Computed values

According to DFT-r2SCAN, a slab cut parallel to the (001) plane of ScAg2 (thickness ≈ 14 Å, Au substituted for the outermost Ag) has a density of states N(E) averaged over approximately EF ± 0.2 eV of 0.686 states/eV per atom.
According to PET-OMat-S (machine-learned potential), PdNiGe2 (Pmn21) has a VRH shear modulus G of 43.22 GPa, a Hill-averaged Young's modulus of 116.0 GPa, a νH of 0.341, a vL (polycrystal) of 4.605 km s⁻¹, a transverse wave speed cT in a polycrystalline solid of 2.260 km s⁻¹ and an elastic Debye temperature θD of 304.8 K.
According to DFT-PBEsol, a 2D slab of WPBr (remark: doubtful) has a conduction band minimum below the vacuum level of 2.85 eV.
At the DFT-PBE level, tetragonal HfZrTiGeO8 (I-4, #82) shows a crystal density of 6.633 g/cc, an average nearest-neighbor distance of 1.881 angstrom, a unit-cell parameter a of 4.948 angstrom, a cell parameter along the c axis of 10.60 angstrom, an average distance d_avg from Ge to the 4 nearest atoms of 1.791 angstrom and an average distance d_avg from Ti to the 4 nearest atoms of 1.863 angstrom.